r2SCAN meta-GGA gives Na2SO3 in P21/c an average Na-site bond length (4 nearest neighbors) of 2.402 Å.